DFT results

HSE06 predicts that CsPbBiBr$_{6}$ (No. 4) has a theoretical smallest direct gap of 3.90 eV. r²SCAN predicts that Mn2Co3 (I4/mmm) has a largest atomic magnetic moment of 3.30 μB, a net magnetization of 2.32 T, a modulus of the electron spin polarization P(E$_{F}$) of 11 % and an energy advantage of parallel spin alignment over the best alternative arrangement of 150 meV per magnetic atom. r²SCAN gives Cs$_{2}$AgCuO$_{4}$ (No. 38) a theoretical band-gap energy of 1.39 eV. r²SCAN predicts that Ti3AsH (Cmcm) has a ρ of 5.52 g/cm³, a formation energy with respect to competing phases of 21 meV atom⁻¹, a cohesive energy of 4.57 eV/atom and an electronic density of states at the Fermi level N(E$_{F}$) of 0.51 per eV per atom.